Simulation summary

[r2SCAN+rVV10] a Si dangling bond (backed by two N and one O) near the interface of Si4O5N2 on Si(001), 4.1 Å into the amorphous Si4O5N2 from interface 1, total charge 0, reaction: Si-H + HCl → Si-Cl + H2 (remark: one path at one site in one model; not checked against measurements): forward barrier = 0.64 eV, reverse barrier = 0.64 eV, reaction energy (final less initial state) = -0.01 eV
[r2SCAN meta-GGA] rutile germania, (H_{i}–N_{O}) defect complex, charge 0, Cs symmetry, local vibrational mode: the 3rd highest of 3, a bend or wag of H across its bond to N: share of the mode's kinetic energy (on the defect's H) = 0.89, share of the mode's kinetic energy (on the defect's N) = 0.10, angle of the motion from the c axis (for the defect's H) = 0 degrees